Formula; Symmetry; Theory; Result
Al5N2P3; Imm2; GGA-PBEsol; bulk modulus B_0 115 GPa
In2Al2N3As; #6; DFT-LDA; cell volume per atom 15 Å^3/atom